Simulation summary

compound; system; theory; remark; result
Si(110), with one H on each top Si atom; etch step (*Si)(*SiH)2SiCl + H2O(g) → (*Si)(*SiH)SiCl(OH) + *SiH2 (H2O breaking the Si-Si chain bond), 1.25 nm² cell; RPBE//r²SCAN+rVV10; r2SCAN+rVV10 missed its lab check on barriers; "activation energy from the adsorbed state 2.69 eV; E(TS) − E(separated reactants) 2.70 eV; energy barrier for the reverse reaction 1.50 eV"
bare Ir(111); reaction ZnEt2 → ZnEt* + Et* (dissociative adsorption), 1.02 nm² cell; r²SCAN+rVV10; not checked against measurements; "reaction energy relative to the separated reactants -2.82 eV; energy change from the separated reactants to the product, at the best site located -2.88 eV"